crystal	system	functional	remark	result
amorphous MoO3 with 4.1 × 10¹⁴ OH/cm² (model of Mo native oxide)	reaction O-H* + Mo(NtBu)2(NMe2)2 → O-Mo(NtBu)2(NMe2)* + HNMe2 (Mo(NtBu)2(NMe2)2 = bis(tert-butylimido)bis(dimethylamido)molybdenum), 1.46 nm² slab cell, gas phase at 10 Pa	transition-state theory on rev-vdW-DF2//r²SCAN+rVV10	this method missed its lab check on sticking probabilities; an upper limit; no saddle was found; one patch of a glass that a learned potential made	log10 of the reaction probability per collision (250 °C) 0.0
the gas-phase dissociative electron attachment e⁻ + BMe2(OH) → BMe2⁻ + OH	-	ωB97M-V//ωB97X-D3(BJ)	not checked against measurements	thermochemical threshold energy at 0 K 6.37 eV
amorphous phase of In-Ga-Zn-O with 3:1:1 cation stoichiometry	Zn atom (bonded to 4 O; 2.80 Å from the defect) at interstitial H (charge -1; as a hydroxyl; nearest metals Ga at 2.4 Å, Zn at 2.7 Å, Ga at 2.8 Å, Zn at 2.8 Å and Zn at 3.0 Å)	DFT-r2SCAN	not checked against measurements; a learned potential made the glass; it may ionize in a larger cell; metals trap two of the electrons, and in HSE06 such forms are almost never as stable as charge +1; includes a lasting rearrangement of the glass; without the cell's charged background, about 0.2 eV higher per unit of positive charge; with the core hole its sign may differ	initial-state Zn 1s binding-energy shift (relative to its element's mean in the defect-free film) -0.08 eV; initial-state Zn 1s binding-energy shift (relative to the same atom without the defect) 0.09 eV
2×1-reconstructed Si0.5Ge0.5(100) surface, one F per dimer atom	etch step H(g) → H (on its neighbour Si), with the surface's Ge-Si parted (the first reaction of H• near the Ge-Si back bond of (*Si)2GeF2; once the site has reacted with 1 F2), at a site where one Si atom starts bonded to Si at 2.35, Ge at 2.39, Ge at 2.39, Ge at 2.40 Å, 1.22 nm² cell	rev-vdW-DF2//r²SCAN+rVV10	not checked against measurements; one random arrangement of the alloy	reaction energy (from the separated reactants to the product) -1.22 eV
gaseous HfEt⁺	singlet, rearranged, cation of: ethylhafnium	PBE0-D3(BJ)//ωB97X-D3(BJ)	-	electronic energy of the triplet relative to the singlet 0.12 eV
gas-phase reaction Al(vinyl)3 → AlH(vinyl)2 + C2H2	-	transition-state theory on CCSD(T)//PBE0-D3(BJ)	not checked against measurements	log10 of the high-pressure rate constant in s⁻¹ (200 °C) -8.7; log10 of the high-pressure rate constant in s⁻¹ (300 °C) -4.7; log10 of the high-pressure rate constant in s⁻¹ (400 °C) -1.8
a-Si3N4 surface bearing 4.3 NH2 groups and 4.3 NH groups per nm²	MoO2Cl2 adsorbed on a full inhibitor layer of 1,2-ethanedithiol (bound by ethanedithiol + NH2* → C2H5S2* + NH3; 3.4 per nm²), less one molecule per cell,, in-plane cell area 1.16 nm²	ωB97M-V//r²SCAN+rVV10	not checked against measurements; one patch of a glass that a learned potential made; the reference layer relaxed to a lower form; the slab has a lower form	molecular adsorption energy (negative if bound) -0.96 eV
clean Ru(0001) surface	pentakis(dimethylamido)tantalum adsorbed on a full inhibitor layer of (dimethylamino)trimethylsilane (bound by SiMe3(NMe2) → SiC5H14N* + ½ H2; 1.9 per nm²), less one molecule per cell,, in-plane cell area 1.57 nm²	r²SCAN+rVV10	not checked against measurements	molecular adsorption energy (negative if bound) -1.46 eV